Compound, Space group, System, Functional, Surface energy γ [J m-2]
MgSc2SnO6, R-3, (01-15) surface, DFT-r2SCAN, 1.32
CrVO4-type O₄SiTi(112), -, -, DFT-r2SCAN, 0.56